{"compound": "AsSbSe₃", "space_group": "Pnma", "system": "neutral arsenic vacancy (V_{As}), 40-site supercell", "method": "DFT-LDA", "remark": "doubtful: the moment doesn't fit the electron count, so bands are partly filled on this k-mesh", "calculated E_gap (HOMO-LUMO) [eV]": 0.000}
{"compound": "Cd6S3Se2Te", "space_group": "Cm", "system": "neutral S-on-Se antisite (site 2 of 2), 36-atom cell", "method": "HSE06@PBE", "calculated largest spacing between adjacent energy levels near the Fermi level [eV]": 1.342, "calculated E_gap (HOMO-LUMO) [eV]": 1.342}
{"compound": "ordered Zr₀.₅Ti₀.₅Si", "space_group": "P2₁/m", "method": "DFT-LDA", "remark": "doubtful: it includes the strain energy of another functional's geometry", "E_f [eV atom⁻¹]": -0.89}
{"compound": "TiTaGe2", "space_group": "Amm2", "system": "(010) surface, 9.0 Å film", "method": "r²SCAN", "work function [eV]": 3.74}